Computed values

Q: What does DD-RSH-CAM give for KHf2(PO4)3 (R-3c) (against: SiC)?
A: The bandgap calculated with the DD-RSH-CAM functional is 9.81 eV.